ωB97M-V/SMD//B3LYP-D4 run on the aqueous cleavage of the Zn-Te bond of Zn(OH)(H2O)2-TeH (a cluster model of ZnTe) by HBr, 3 further explicit waters, etchant at 1 mol/L, its parts already together, a path on which the metal first binds the new group (remark: this method missed its lab check; the metal has fewer neighbors than in many solids, so may react far more easily than its film; the metal may hold too few waters; ωB97M-V's barriers on metals are below measured ones) finished: largest free energy barrier at 25 °C measured from the reactants or any preceding minimum = 44.1 kJ/mol, log10 of the reaction rate per bond in 1/s from the Eyring equation at 25 °C with the preassociated etchant complex at 1 M = 5.1
LC-ωPBE-D3(BJ)/SMD//B3LYP-D4 run on wet-etch step in which aqueous F⁻ together with NH4⁺ breaks the Si-Ge bond of SiH2(GeH3)-GeH3 (cluster model for SiGe), 3 extra explicit H2O, [preassociated etchant] = 1 M, associative mechanism (remark: this method missed its lab check; ωB97M-V's barriers for Ge and SiGe are far above those from measured etch rates) finished: largest free energy barrier at 25 °C measured from the reactants or any preceding minimum = 101.7 kJ/mol, log10 of the reaction rate per bond in 1/s from the Eyring equation at 25 °C with the preassociated etchant complex at 1 M = -5.0
LC-ωPBE-D3(BJ)/SMD//B3LYP-D4 run on aqueous-phase hydrolysis of the Ge-Si linkage by water in the GeH2(SiH3)-SiH3 cluster representing SiGe, 1 further explicit water, in pure water, direct path with no adduct (remark: this method missed its lab check; ωB97M-V's barriers for Ge and SiGe are far above those from measured etch rates) finished: largest free energy barrier at 25 °C measured from the reactants or any preceding minimum = 222.7 kJ/mol, log₁₀(k_TST/s⁻¹) per bond (pure H₂O, 25 °C) = -26.2
PBE0-D3(BJ)/SMD//B3LYP-D4 run on the aqueous cleavage of the Zr-O bond of Zr(OH)3-OZr(OH)3 (a cluster model of ZrO2) by HF, 6 further explicit waters, etchant at 1 mol/L, an alternative to the lowest path found, a path on which the metal first binds the new group (remark: this method missed its lab check; the vibrations don't confirm a saddle; the metal has fewer neighbors than in many solids, so may react far more easily than its film; the metal may hold too few waters; ωB97M-V's barriers on metals are below measured ones; forms with a further bridge, which can be much lower, were left out) finished: largest free energy barrier at 25 °C measured from the reactants or any preceding minimum = 38.5 kJ/mol